Calculated properties

PdHfO4 (space group P2/c), neutral missing O atom by DFT (r2SCAN) → change of the net moment by a vacancy 0.00 μB
Sc2SiSe (space group Cmcm), neutral missing Se atom by DFT (r2SCAN) → change of the net moment by a vacancy 0.00 μB
Mg3V2O5 (space group C2/m), neutral missing vanadium atom by r2SCAN+U → change of the net moment by a vacancy 1.21 μB
ordered Hf1.5Ti0.5ON2 (space group Ibca), neutral missing N atom by DFT (r2SCAN) → change of the net moment by a vacancy 1 μB
Yb2Si5N8 (space group Cc), neutral missing N atom by DFT (r2SCAN) → change of the net moment by a vacancy 0.02 μB
Heusler Co2MnSi, neutral missing Co atom by DFT (r2SCAN) → change of the net moment by a vacancy -2.98 μB
HfVO3 (space group R-3), neutral missing O atom by r2SCAN+U → change of the net moment by a vacancy 0.00 μB
NaSr3AlSb2Se2 (space group P2/m), neutral missing Se atom by DFT (r2SCAN) → change of the net moment by a vacancy 0.00 μB
Sc4AlN3 (space group Cmcm), neutral missing Al atom by DFT (r2SCAN) → change of the net moment by a vacancy 0.20 μB
Sr4CaSi3 (space group I4/mcm), neutral missing Ca atom by DFT (r2SCAN) → change of the net moment by a vacancy 0.00 μB
Zr3TeO8 (space group P-1), neutral missing Zr atom by DFT (r2SCAN) → change of the net moment by a vacancy 0.00 μB
CdSc2SeS3 (space group R-3m), neutral S vacancy by r2SCAN+rVV10 → change of the net moment by a vacancy 0.00 μB
Mn4MoN5 (space group P63/mmc), neutral N vacancy by DFT (r2SCAN) → change of the net moment by a vacancy 0.07 μB
CuZn2Al3O8 (space group R-3m), neutral missing O atom by DFT (r2SCAN) → change of the net moment by a vacancy 0.52 μB
Ru2Nb3O10 (space group P4_2/mnm), neutral missing O atom by DFT (r2SCAN) → change of the net moment by a vacancy 0.01 μB
Co2Al9 (space group P2_1/c), neutral missing Co atom by DFT (r2SCAN) → change of the net moment by a vacancy 0.00 μB
HoIrIn (space group P-62m), neutral missing Ho atom by DFT (r2SCAN) (remark: 4f moments left out) → change of the net moment by a vacancy 0.00 μB
ZnMnTeO6 (space group P312), neutral missing O atom by DFT (r2SCAN) → change of the net moment by a vacancy 0.00 μB
Gd2Ge2O7 (gadolinium pyrogermanate) (space group P4_12_12), neutral missing O atom by hybrid DFT (HSE06) → change of the net moment by a vacancy 0.00 μB
MnFe3Si4 (space group Im-3m), neutral missing Fe atom by DFT (r2SCAN) → change of the net moment by a vacancy 0.00 μB
CaPtSi (space group P2_13), neutral missing Ca atom by DFT (r2SCAN) → change of the net moment by a vacancy 0.00 μB
Ta4PtZn2 (space group P6/mmm), neutral missing Ta atom by DFT (r2SCAN) → change of the net moment by a vacancy 0.00 μB
BiIn2S4 (space group Imma), neutral missing Bi atom by r2SCAN+rVV10 → change of the net moment by a vacancy 0.00 μB
Ra4CuAsS3 (space group P4/nmm), neutral S vacancy by DFT (r2SCAN) → change of the net moment by a vacancy 0.00 μB